First-principles data

- wurtzite AlN, Na substituting for Al, charge +2, spin 1, about C3v symmetry, nucleus: Al with 4 N at 1.86 to 1.92 Å, 1.92 Å from the atom with the most spin, mean of 3 alike: HSE06 hybrid DFT (remark: the ground state is unsure; may be spin-contaminated; the isotropic part lacks core polarization) principal ²⁷Al hyperfine value (smallest in size) -11.7 MHz, principal ²⁷Al hyperfine value (middle in size) -13.2 MHz, principal ²⁷Al hyperfine value (largest in size) -13.2 MHz
- α-Al2O3 (R-3c), Y on Al's site next to Zr on Al's site, charge -1, spin 1, about C1 symmetry, nucleus: Al with 6 O at 1.73 to 2.05 Å, 3.64 Å from the atom with the most spin: HSE06 hybrid DFT (remark: the isotropic part lacks core polarization) principal ²⁷Al hyperfine value (smallest in size) 9.07 MHz, principal ²⁷Al hyperfine value (middle in size) 9.31 MHz, principal ²⁷Al hyperfine value (largest in size) 11.2 MHz